| Compound | Space group | System | Method | Remark | Result | lab value |
|---|---|---|---|---|---|---|
| Sn2SbVO6 | Pmm2 | fixed Sn2SbNbO6 cell | GGA-PBE | - | electronic density of states near the Fermi level (within about 0.2 eV) 0.263 states/eV per atom; spin polarization P close to the Fermi level 77.99 %; largest local spin magnetic moment μ_spin 0.716 μB | - |
| GeSi3C3Sn | P3m1 | uniaxial [11-20] strain of +1.6% | GFN1-xTB (tight binding) | - | electronic density of states near the Fermi level (within about 0.2 eV) 0.045 states/eV per atom; energy difference ΔE with respect to the unstrained lattice 2.211 meV/atom; uniaxial tensile stress (negative in compression) 3.208 GPa | - |
| TaV3C4 | P-6m2 | - | LDA | doubtful | electronic density of states near the Fermi level (within about 0.2 eV) 0.613 states/eV per atom | - |
| Sn6SiC3 | R3m | - | rev-vdW-DF2 | - | electronic density of states near the Fermi level (within about 0.2 eV) 0.402 states/eV per atom | - |
| PtNi2 | Immm | - | optB86b-vdW | - | electronic density of states near the Fermi level (within about 0.2 eV) 1.508 states/eV per atom; ⟨vF⟩ 2.672 10⁵ m/s; spin polarization P close to the Fermi level -66.38 %; largest local spin magnetic moment μ_spin 0.668 μB | - |
| Au2Cu | P63/mmc | - | r2SCAN+D3(BJ) | - | electronic density of states near the Fermi level (within about 0.2 eV) 0.267 states/eV per atom | - |
| Co3GeSi2 | Cmmm | biaxially strained by +1% in the (010) plane | vdW-DF | - | electronic density of states near the Fermi level (within about 0.2 eV) 0.865 states/eV per atom; spin polarization P close to the Fermi level -53.19 %; largest local spin magnetic moment μ_spin 0.558 μB | - |
| Al2B2N3Sb | P3m1 | external pressure of 10 GPa | r²SCAN | - | electronic density of states near the Fermi level (within about 0.2 eV) 0.159 states/eV per atom | - |
| ZrNi4Ag | F-43m | - | GGA-PBE | - | electronic density of states near the Fermi level (within about 0.2 eV) 0.650 states/eV per atom | - |
| delta′-NbN | - | - | LAK | - | electronic density of states near the Fermi level (within about 0.2 eV) 0.290 states/eV per atom; ⟨vF⟩ 4.257 10⁵ m/s | - |
| HfZrTaNb2N5 | Imm2 | strained +2.4% in shear between [001] and [100] | r²SCAN | - | electronic density of states near the Fermi level (within about 0.2 eV) 0.363 states/eV per atom; energy difference ΔE with respect to the unstrained lattice 4.298 meV/atom; shear stress τ 5.038 GPa | - |
| LuTiAl2O6 | P4/mmm | - | r2SCAN+rVV10 | - | electronic density of states near the Fermi level (within about 0.2 eV) 0.131 states/eV per atom; spin polarization P close to the Fermi level 100 %; largest local spin magnetic moment μ_spin 1.066 μB | - |
| Ta3Zn | Pmm2 | - | GGA-PBEsol | - | electronic density of states near the Fermi level (within about 0.2 eV) 0.904 states/eV per atom | - |
| SrZrFe4 | F-43m | ISPIN = 1 | TPSS | - | electronic density of states near the Fermi level (within about 0.2 eV) 2.079 states/eV per atom | - |
| MoCoCu2 | Amm2 | uniaxial [100] strain of +2% | GGA-PBE | - | electronic density of states near the Fermi level (within about 0.2 eV) 0.848 states/eV per atom; spin polarization P close to the Fermi level -20.33 %; largest local spin magnetic moment μ_spin 0.556 μB; energy difference ΔE with respect to the unstrained lattice 3.746 meV/atom; uniaxial tensile stress (negative in compression) 4.936 GPa | - |
| Heusler TiCo2Sn | Fm-3m | - | vdW-DF-cx | doubtful | electronic density of states near the Fermi level (within about 0.2 eV) 0.625 states/eV per atom; spin polarization P close to the Fermi level 5.13 % | - |
| NiSi | P213 | on the lattice of RuSi | GGA-PBE | - | electronic density of states near the Fermi level (within about 0.2 eV) 0.413 states/eV per atom; arithmetic mean of the Voigt and Reuss shear moduli 23.80 GPa; Young's modulus (Voigt–Reuss–Hill average) 56.35 GPa; elastic stiffness constant C11 41.80 GPa; elastic stiffness constant C12 23.62 GPa; elastic stiffness constant C44 44.32 GPa | NiSi (Pnma): Young's modulus = 132 GPa (average in polycrystalline thin film) |
| β-SrSi2 | - | biaxially strained by +3% in the (110) plane | rSCAN | - | electronic density of states near the Fermi level (within about 0.2 eV) 0.315 states/eV per atom | - |
| PdSi | Cmmm | fixed TiSi cell | SCAN | - | electronic density of states near the Fermi level (within about 0.2 eV) 0.409 states/eV per atom | - |
| W2Co2CuAl3 | Pmmm | - | GGA-PBE | - | electronic density of states near the Fermi level (within about 0.2 eV) 0.780 states/eV per atom | - |
| NaCl-type InAs | - | - | PBEsol+SOC | - | electronic density of states near the Fermi level (within about 0.2 eV) 0.570 states/eV per atom; ⟨vF⟩ 8.169 10⁵ m/s | - |
| Nb2S3Se | P3m1 | - | MS2 | - | electronic density of states near the Fermi level (within about 0.2 eV) 0.860 states/eV per atom | - |
| rock-salt LaAs | Fm-3m | -0.5% biaxial strain in the (110) plane | GGA-PBE | doubtful | electronic density of states near the Fermi level (within about 0.2 eV) 0.092 states/eV per atom | - |
| Sb2S2Te | I4/mmm | - | RPBE | doubtful | electronic density of states near the Fermi level (within about 0.2 eV) 0.138 states/eV per atom | - |
| HfNbCSi | R3m | - | GGA-PBE | - | electronic density of states near the Fermi level (within about 0.2 eV) 0.701 states/eV per atom; ⟨vF⟩ 3.426 10⁵ m/s | - |
| SnReSe4 | P2/m | external pressure of 0.5 GPa | GGA-PBEsol | - | electronic density of states near the Fermi level (within about 0.2 eV) 0.646 states/eV per atom; largest local spin magnetic moment μ_spin 0.000 μB | - |
| MoNbS4 | Cmmm | - | r²SCAN | - | electronic density of states near the Fermi level (within about 0.2 eV) 0.642 states/eV per atom | - |
| NaLiFe2P2 | P4mm | biaxially strained by -0.5% in the (001) plane | revPBE | - | electronic density of states near the Fermi level (within about 0.2 eV) 0.457 states/eV per atom | - |
| DyZnTl | P63/mmc | fixed LaZnTl cell | GGA-PBEsol | - | electronic density of states near the Fermi level (within about 0.2 eV) 2.665 states/eV per atom; spin polarization P close to the Fermi level -78.97 %; largest local spin magnetic moment μ_spin 4.637 μB | - |
| V2O5 | I4/mmm | - | GGA-PBEsol | - | electronic density of states near the Fermi level (within about 0.2 eV) 0.298 states/eV per atom | - |
| Rh3Cu3Al2 | R-3m | - | GGA-PBEsol | - | electronic density of states near the Fermi level (within about 0.2 eV) 0.728 states/eV per atom | - |
| Ca2Pb3SnSb2 | P-4m2 | strained +2.25% in shear between [110] and [001] | LDA | - | electronic density of states near the Fermi level (within about 0.2 eV) 0.554 states/eV per atom | - |